the surface reaction CH₃CO_ads → CH₃C_ads + O_ads on single-crystal Ru(0001) was studied in r2SCAN+rVV10//rev-vdW-DF2 (remark: the same calculation in rev-vdW-DF2 missed its lab check), where its intrinsic activation energy of the surface step, from the adsorbed reactant equals 0.86 eV.